Within r2SCAN, a vacancy on the Ti sublattice (V$_{Ti}$) in rutile titanium dioxide (space group P4$_{2}$/mnm) (μ$_{tot}$(q = 0) = 2 μB, μ$_{tot}$(q = -1) = 1 μB) (remark: one charge is never the lowest (negative U); depends on the cell's size; such values missed their lab check) is found to have a relaxation energy (charge -1, from the geometry of charge 0) of 1.40 eV.
N on C's site next to a vacancy of C in 4H-SiC (space group P63mc) (on the hexagonal site of C and the quasi-cubic site of C, net spin 1 μB at charge +2 and 0 μB at charge +1) was studied in HISS (remark: a lower electronic state was found; the pair isn't bound at some charges; such values missed their lab check), where its relaxation energy (charge +2, from the geometry of charge +1) equals 0.84 eV, its Huang Rhys factor (charge +2, from the geometry of charge +1) equals 27, its effective phonon energy (charge +2, along the +2/+1 configuration coordinate) equals 29 meV, its relaxation energy (charge +1, from the geometry of charge +2) equals 0.95 eV, its Huang Rhys factor (charge +1, from the geometry of charge +2) equals 23 and its effective phonon energy (charge +1, along the +2/+1 configuration coordinate) equals 39 meV.
Within HISS, Pb at the Ga position (Pb$_{Ga}$) in β-gallium(III) oxide (space group C2/m) (gallium site having 6 oxygen neighbours, mean distance 2.00 Å, excess of spin-up over spin-down worth 0 μB at charge +1 and 1 μB at charge 0) (remark: one charge is never the lowest (negative U); such values missed their lab check) is found to have a relaxation energy (charge +1, from the geometry of charge 0) of 1.44 eV, a Huang Rhys factor (charge +1, from the geometry of charge 0) of 31, an effective phonon energy (charge +1, along the +1/0 configuration coordinate) of 42 meV and an effective phonon energy (charge 0, along the +1/0 configuration coordinate) of 37 meV.
Fe at the La position (Fe$_{La}$) in hexagonal lanthana (μ$_{tot}$(q = +1) = 6 μB, μ$_{tot}$(q = 0) = 5 μB) was studied in DD-r²SCAN (remark: such values missed their lab check), where its relaxation energy (charge +1, from the geometry of charge 0) equals 1.06 eV, its Huang Rhys factor (charge +1, from the geometry of charge 0) equals 38, its effective phonon energy (charge +1, along the +1/0 configuration coordinate) equals 23 meV, its relaxation energy (charge 0, from the geometry of charge +1) equals 1.19 eV, its Huang Rhys factor (charge 0, from the geometry of charge +1) equals 40 and its effective phonon energy (charge 0, along the +1/0 configuration coordinate) equals 25 meV.
F at the O position complexed with W at the In position (F$_{O}$–W$_{In}$) in IGZO (InGaZnO$_{4}$) (space group P2/m) (ordered cation sublattice, In site [6 O, avg. 2.19 Å] and O site [1 Ga + 3 In, avg. 2.15 Å], net moment 1 μB (charge +3) and 2 μB (charge +2)) was studied in HSE06 (remark: the pair isn't bound at some charges; from an extrapolated curve; such values missed their lab check), where its relaxation energy (charge +2, from the geometry of charge +3) equals 1.01 eV and its Huang Rhys factor (charge +2, from the geometry of charge +3) equals 37.
Within HISS, C on O's site next to interstitial K in α-quartz SiO2 (space group P3221) (net spin 2 μB at charge +1 and 1 μB at charge 0, in a metastable form at charge 0) (remark: such values missed their lab check) is found to have a relaxation energy (charge +1, from the geometry of charge 0) of 1.30 eV, a Huang Rhys factor (charge +1, from the geometry of charge 0) of 35, an effective phonon energy (charge +1, along the +1/0 configuration coordinate) of 30 meV, a relaxation energy (charge 0, from the geometry of charge +1) of 1.23 eV, a Huang Rhys factor (charge 0, from the geometry of charge +1) of 32 and an effective phonon energy (charge 0, along the +1/0 configuration coordinate) of 31 meV.
A Pt substitutional (Pt$_{C}$) in diamond (carbon) (total magnetic moment 2 μB for q = 0 and 3 μB for q = -1, metastable configuration at q = 0) was studied in r2SCAN (remark: such values missed their lab check), where its relaxation energy (charge 0, from the geometry of charge -1) equals 0.19 eV, its Huang Rhys factor (charge 0, from the geometry of charge -1) equals 5.1, its effective phonon energy (charge 0, along the 0/-1 configuration coordinate) equals 37 meV, its relaxation energy (charge -1, from the geometry of charge 0) equals 0.17 eV, its Huang Rhys factor (charge -1, from the geometry of charge 0) equals 5.0 and its effective phonon energy (charge -1, along the 0/-1 configuration coordinate) equals 35 meV.
F at the N position complexed with H at an interstitial site (F$_{N}$–H$_{i}$) in wurtzite gallium nitride (μ$_{tot}$(q = +3) = 0 μB, μ$_{tot}$(q = +2) = 1 μB) was studied in HSE06 (remark: one charge is never the lowest (negative U); the pair isn't bound at some charges; from an extrapolated curve; such values missed their lab check), where its relaxation energy (charge +2, from the geometry of charge +3) equals 0.84 eV.
Within DD-r²SCAN, Lu on Hf's site next to Lu on Hf's site in monoclinic HfO2 (space group P21/c) (net spin 1 μB at charge +1 and 0 μB at charge 0) (remark: from an extrapolated curve; such values missed their lab check) is found to have a relaxation energy (charge +1, from the geometry of charge 0) of 1.18 eV and a Huang Rhys factor (charge +1, from the geometry of charge 0) of 39.
Within HISS, Au at the Ge position (Au$_{Ge}$) in rutile germania (space group P4$_{2}$/mnm) (μ$_{tot}$(q = 0) = 1 μB, μ$_{tot}$(q = -1) = 2 μB) (remark: such values missed their lab check) is found to have a relaxation energy (charge 0, from the geometry of charge -1) of 1.25 eV, a Huang Rhys factor (charge 0, from the geometry of charge -1) of 16, an effective phonon energy (charge 0, along the 0/-1 configuration coordinate) of 72 meV, a relaxation energy (charge -1, from the geometry of charge 0) of 1.35 eV, a Huang Rhys factor (charge -1, from the geometry of charge 0) of 19 and an effective phonon energy (charge -1, along the 0/-1 configuration coordinate) of 68 meV.
Within HSE06, a Bi substitutional complexed with a Se substitutional (Bi$_{Si}$–Se$_{Si}$) in silicon-I (μ$_{tot}$(q = +1) = 0 μB, μ$_{tot}$(q = 0) = 1 μB) (remark: it has rearranged away from the named sites; such values missed their lab check) is found to have a relaxation energy (charge +1, from the geometry of charge 0) of 0.05 eV, a Huang Rhys factor (charge +1, from the geometry of charge 0) of 2.1, an effective phonon energy (charge +1, along the +1/0 configuration coordinate) of 22 meV, a relaxation energy (charge 0, from the geometry of charge +1) of 0.04 eV, a Huang Rhys factor (charge 0, from the geometry of charge +1) of 1.9 and an effective phonon energy (charge 0, along the +1/0 configuration coordinate) of 22 meV.
Within HSE06, As on Ge's site next to P on Ge's site in diamond-cubic Ge (space group Fd-3m) (net spin 0 μB at charge +2 and 1 μB at charge +1) (remark: the pair isn't bound at some charges; such values missed their lab check) is found to have a relaxation energy (charge +2, from the geometry of charge +1) of 0.32 eV, a Huang Rhys factor (charge +2, from the geometry of charge +1) of 17, an effective phonon energy (charge +2, along the +2/+1 configuration coordinate) of 19 meV and an effective phonon energy (charge +1, along the +2/+1 configuration coordinate) of 14 meV.